crystal  symmetry  method  highest long-lived on-site d-electron moment in the paramagnetic (PM) phase [μ_B]  maximum short-time (τ = 0) d-shell moment [μ_B]  quasi-particle mass in units of the bare band mass
V3SnN  Pm-3m  PBEsol+DMFT  0.399  1.909  1.460
ZrTiSi  I4/mmm  PBEsol+DMFT  0.301  1.659  1.232